DFT (r2SCAN) gives a 2D slab of ordered GaSe0.5S0.5 (2L, θ = 180°, Se atop S) (remark: doubtful) an electron affinity of 4.04 eV.

DFT (r2SCAN) predicts that a sheet of SnS2 (two layers, turned 180°, S over S) has an electron affinity of 5.28 eV.